First-principles data

Within DFT-HSE06, CsScCdCl<sub>6</sub> [#149] is found to have a unit cell dimension a of 6.760 Å, a c of 7.754 Å, a crystallographic density D<sub>x</sub> of 2.722 g/cm3, a mean nearest-neighbour distance of 2.631 Å and a shortest nearest-neighbor distance of 2.503 Å.

Within DFT-r2SCAN, silicon on the nitrogen site (SiN) (site 2 of 2) in SrMg<sub>2</sub>N<sub>2</sub> [#99] (1-in-16 replacement) is found to have a unit cell dimension a of 3.841 Å, a c of 5.710 Å, a ⟨d⟩ from the doped site to its 4 NNs of 2.717 Å and a relative change in mean atomic volume of 3.642 %.

Cobalt on the niobium site (CoNb) in rhombohedral potassium niobate [#160] (1-in-7 replacement) was studied in DFT-r2SCAN, where its unit cell dimension a equals 5.658 Å, its c equals 6.974 Å, its ⟨d⟩ from the doped site to its 6 NNs equals 1.980 Å and its relative change in mean atomic volume equals -0.917 %.

Hafnium on the niobium site (HfNb) in Cr<sub>2</sub>TaNbC<sub>4</sub> [#166] (1-in-4 replacement) was studied in DFT-PBEsol, where its unit cell dimension a equals 3.054 Å, its c equals 28.84 Å, its ⟨d⟩ from the doped site to its 6 NNs equals 2.232 Å and its relative change in mean atomic volume equals -0.321 %.